Calculated properties

In experiments on unstrained GaP (F-43m), the hole mass is 0.5 m_e (298 K). According to r2SCAN meta-GGA, gallium(III) phosphide (-2.25% biaxial strain in the (001) plane) has a hole eff. mass (directional harmonic avg.) of 0.229 m₀, a strain energy per atom of 10.22 meV/atom and a half-trace of the in-plane stress tensor (compression negative) of -3.636 GPa. At the DFT (PBE) level, Ag<sub>2</sub>In in R-3m (remark: doubtful: it includes the strain energy of another functional's geometry) shows a formation energy of 0.05 eV/atom.